First-principles data

As measured, unstrained BaS (NaCl type, Fm-3m) has a band gap of 3.81 eV (single crystal, 2 K, indirect, X conduction band to Gamma valence band). With GW (G0W0@PBEsol), we obtain for rock-salt BaS (space group No. 225) (biaxial ε_∥ = +2.4%, (001) plane) a computed band gap of 3.4 eV. With GGA-PBEsol, we obtain for B2 NiGa a computed band gap of 0.0 eV. Calculations on the Hf-Zr-Ni-Sn compound HfZrNi2Sn2 (space group No. 115) with PET-OMAD-S (machine-learned potential) yield a shear modulus (Hill average) of 70.30 GPa, a Young's modulus (Hill average) of 177.8 GPa, a highest zone-centre vibration of the computed cell of 236.7 cm⁻¹, an energy of mixing from HfNiSn and ZrNiSn in the F-43m structure of -0.558 meV/atom, a Poisson's ratio (Hill average) of 0.264 and a longitudinal speed of sound in a polycrystal of 4.848 km/s. Calculations on CdZnTe2 (cadmium zinc telluride) (space group No. 160) with GGA-PBEsol yield a lattice constant a of 4.433 Å, a lattice constant c of 21.87 Å, a density of 5.796 g/cm³ and a mean distance to the nearest neighbour of 2.677 Å.